DFT results

| Crystal | System | Functional | Remark | Result |
|---|---|---|---|---|
| F-43m InAs host with boron incorporated at 3.12% of the indium lattice positions (5.6×10²⁰ cm⁻³) | periodic array of neutral dopants, at the undoped r2SCAN+rVV10 lattice, no spin-orbit coupling | HSE06 on r2SCAN geometries | not checked against measurements | no. of free carriers per dopant (host conduction or valence band) 0.00; theoretical bandgap of the undoped material 0.381 eV; theoretical lowest unoccupied minus highest occupied band energy in the doped supercell over the k-point set 0.264 eV |
| β-Ga2O3 (C2/m) with substitutional Sb_Ga at a concentration of 3.2×10²¹ cm⁻³ (8.33% of Ga sites) | periodic array of neutral dopants, site beside 6 O, at the undoped r2SCAN lattice, site symmetry m, no spin-orbit coupling | TASK on r2SCAN geometries | not checked against measurements; one dopant per cell can't show mixed charge states | no. of free carriers per dopant (host conduction or valence band) 0.00 |
| SiGe (F-43m) with C on 3.7% of the Si sites (8.7×10²⁰ cm⁻³) | ordered alloy, periodic array of neutral dopants, at the undoped r2SCAN lattice, no spin-orbit coupling | TASK on r2SCAN geometries | not checked against measurements | no. of free carriers per dopant (host conduction or valence band) 0.00 |
| InAs:P (F-43m, [P] = 1.1×10²¹ cm⁻³, 6.25% of the As sublattice) | periodic array of neutral dopants, at the undoped r2SCAN+rVV10 lattice, no spin-orbit coupling | LAK on r2SCAN geometries | not checked against measurements | no. of free carriers per dopant (host conduction or valence band) 0.00 |